DFT results

NaCa3Ta2O9 (sodium calcium tantalum oxide) (space group #164)
functional: DFT-r2SCAN
volume: 13.1 Å³/atom

sodium bismuth disulfide (NaBiS2) (space group #166), initial space group P-3m1
functional: PET-OMAD-S (machine-learned potential)
volume: 23.5 Å³/atom

TbPtBi (space group F-43m)
functional: DFT-r2SCAN
volume: 25.3 Å³/atom

Rh4AuMg3 (space group I41/amd)
functional: DFT-PBEsol
volume: 14.8 Å³/atom

Sn2Si4C5Ge (space group #25)
functional: DFT-HSE06
volume: 13.4 Å³/atom

AlSiTaO6 (space group P42nm)
functional: MACE-MPA-0 (machine-learned potential)
volume: 9.7 Å³/atom

Nb6V7 (space group R-3m)
functional: r2SCAN+rVV10
volume: 15.6 Å³/atom

intermetallic Ti4PtGa (space group #97), (110) plane strained biaxially by +2.4%
functional: DFT-PBEsol
volume: 16.4 Å³/atom

intermetallic Co3Rh2PtNi2 (space group #8)
functional: PET-OMat-S (machine-learned potential)
volume: 12.4 Å³/atom

Zn7HgSe7Te (space group P3m1), -1% uniaxial strain along [0001]
functional: DFT-r2SCAN
volume: 24.1 Å³/atom

dimagnesium titanate (Mg2TiO4) (space group #74), under an applied pressure of 12 GPa
functional: DFT-r2SCAN
volume: 10.0 Å³/atom

NaLi2Rh3S6 (space group R-3), +0.8% uniaxial strain along [0001]
functional: SevenNet-l3i5 (machine-learned potential)
volume: 16.9 Å³/atom